Compound & Symmetry & Case & Theory & E$_f$ [eV] \\
\hline
Ba$_2$HgPSb & P$\bar{1}$, #2 & neutral phosphorus monovacancy (VP), relative to the pure elements, supercell of 30 atoms & r2SCAN+D4 & 1.75 \\